DFT results

[harmonic transition-state theory on optB88-vdW//rev-vdW-DF2] reaction Ru(EtCp)2* → Ru(EtCp)* + (EtCp)* on Ru(10-15) precovered with 1.2 (EtCp) per nm², periodic surface cell of 1.69 square nanometres (remark: the same calculation in rev-vdW-DF2 missed its lab check on clean surfaces' barriers; an adsorbed state may be short-lived; may be too fast, as any rise to the separated fragments isn't counted): 200 °C forward rate constant, log10(k/s⁻¹) = 12.2, 300 °C forward rate constant, log10(k/s⁻¹) = 12.3, 400 °C forward rate constant, log10(k/s⁻¹) = 12.4
[harmonic transition-state theory on optB88-vdW//rev-vdW-DF2] CH2CCHCH* + O* → CH2CCHC* + OH* step on the (111) surface of Rh (remark: the same calculation in rev-vdW-DF2 missed its lab check on barriers): log10 of the forward reaction rate per site in s⁻¹ at unit coverages and 200 °C = -0.3, log10 of the forward reaction rate per site in s⁻¹ at unit coverages and 300 °C = 2.1, log10 of the forward reaction rate per site in s⁻¹ at unit coverages and 400 °C = 3.7, log10 of the reverse rate constant in s⁻¹ at 300 °C, per site at unit coverages = 4.4
[harmonic transition-state theory on rev-vdW-DF2] reaction MoH2Cp2* + H* → MoHCp2* + H2* on Mo(111) (remark: this method missed its lab check on barriers; the barrier may be far too high, as the path may not begin at the reactant's lowest pose): log10 of the forward reaction rate per site in s⁻¹ at unit coverages and 200 °C = -0.6, log10 of the forward reaction rate per site in s⁻¹ at unit coverages and 300 °C = 1.8, log10 of the forward reaction rate per site in s⁻¹ at unit coverages and 400 °C = 3.5, log10 of the reverse rate constant in s⁻¹ at 300 °C, per site at unit coverages = -4.0
[harmonic transition-state theory on RPBE//rev-vdW-DF2] decomposition of adsorbed IrCl(CO)3 to adsorbed IrCl(CO)2 and adsorbed CO on the Ir(111) surface (remark: it probably has a faster way to split): 200 °C forward rate constant, log10(k/s⁻¹) = 12.4, 300 °C forward rate constant, log10(k/s⁻¹) = 12.5, 400 °C forward rate constant, log10(k/s⁻¹) = 12.5, log10 of the reverse rate constant in s⁻¹ at 300 °C, per site at unit coverages = 5.5, log10 of the reaction probability per incident gas molecule at 300 °C = 0.0